DFT results

Calculations on a neutral Ni vacancy (next to 6 Fe and 6 Ni) in Fe3PtNi4 [R-3m] (32-atom cell) with GGA-PBEsol (remark: doubtful) yield a total spin magnetic moment of the cell of 42.71 μB.
Calculations on the Ta₂VFe (110) surface [Fm-3m] (6.5 Å film) with HISS yield an E_vac − E_F of 4.8 eV.
Calculations on MnIr₂Ni₆ [P-1] with MACE-MPA-0 (machine-learned potential) (remark: not the ground state) yield an enthalpy of formation of 0.0 eV/atom.
Calculations on the LaAg₂Sn (10-10) surface [P6₃/mmc] (12.4 Å film) with r2SCAN meta-GGA yield a surface formation energy of 1.0 J/m².
Calculations on a neutral Os antisite on the Rb site (OsRb) in Rb₂OsF₂Cl₄ [C2/m] (36-atom cell) with TPSSh (remark: doubtful) yield a theoretical largest gap near E_F of 0.664 eV.
Calculations on Zr₄C₂SbS [P-6m2] with GGA-PBEsol (remark: without LO-TO splitting) yield a highest optical phonon frequency at Γ of 572 cm^-1.
With HSE06 hybrid DFT, we obtain for a neutral vacancy on the Au sublattice (VAu) in Rb₃K₂AuBi₂ [R-3m] (32-atom cell, from the pure elements) a ΔE_f of 1.5 eV.
Calculations on a Ti substitutional on Bi (TiBi) (7-fold site) in Bi₂OSF₂ [Pmc2₁] (1 in 8) with r²SCAN+D3(BJ) yield a total spin magnetic moment of the cell of 1 μB and a highest spin magnetic moment among all atomic sites of 0.224 μB.
Calculations on a Cd substitutional on Al (CdAl) in TiFe₂Al [P4/mmm] (25% Cd) with DFT-LDA yield a N(E) within ~0.4 eV of E_F of 0.954 states/eV per atom, a total spin magnetic moment of the cell of 3.941 μB and a highest spin magnetic moment among all atomic sites of 0.633 μB.
Calculations on a neutral Sn vacancy (5-fold site) in Au6InSn3 [Cmc21] (40-atom cell, from the pure elements) with r2SCAN meta-GGA yield a ΔE_f of 0.8 eV.
Calculations on Pd₂Cd₃In₃ [Amm2] with WC yield a N(E) within ~0.4 eV of E_F of 0.316 states/eV per atom.
With GGA-PBEsol, we obtain for a film with its surfaces parallel to the (010) planes of Ag₂PdF₄ (about 9 Å thick (on the ordered crystal's own axes), with Cl for the outermost F) an electron affinity (EA) of 4.7 eV.
Calculations on a Si substitutional on Al (SiAl) (next to 12 Al) in NiAl₇ [Fm-3m] (1 in 28) with r2SCAN meta-GGA yield a lattice parameter a of 7.782 angstrom, a mean dopant–neighbour distance over the 12 closest atoms of 2.739 angstrom and a ΔV/V (per-atom volumes) of -0.676 %.
Calculations on the LaNbO₄ (101) surface [I4₁/a] (4.9 Å film) with r²SCAN+rVV10+SOC yield an electron affinity (EA) of 2.1 eV.
Calculations on an isolated sheet of ordered MoSe₀.₅S₁.₅ [Pm] (3 layers) with mTASK (remark: doubtful) yield a VBM depth below vacuum of 5.8 eV.
Calculations on a (11-20) film of Y3C (about 7 Å thick, with Lu for the outermost Y) with r2SCAN meta-GGA yield a N(E) within ~0.2 eV of E_F of 0.762 states/eV per atom.